1. Sn2PbGe3Si4 (Pm): TPSS (remark: doubtful: it includes the strain energy of another functional's geometry) enthalpy of mixing ΔH_mix from the Cm end members Sn3Ge3Si4 and Pb3Ge3Si4 -0.301 meV/atom
2. SnPb5Ge6Si8 (Pm): TPSS (remark: doubtful: it includes the strain energy of another functional's geometry) enthalpy of mixing ΔH_mix from the Cm end members Sn3Ge3Si4 and Pb3Ge3Si4 -0.406 meV/atom